{"compound": "Zr3Hf2BN4", "space_group": "C2/m, no. 12", "method": "PET-MAD-S 1.6 (machine-learned potential)", "transverse speed of sound in a polycrystal [km/s]": 4.053, "elastic Debye temperature [K]": 575.3}
{"compound": "Ti2BiNaO6", "space_group": "P4mm, no. 99", "system": "neutral native O interstitial, 30-site supercell, all Δμ = 0 relative to the elemental phases", "method": "SevenNet-0 (machine-learned potential)", "remark": "doubtful: it relaxed to a cell whose proportions differ from the given one's by over 8%", "formation energy [eV]": 0.90}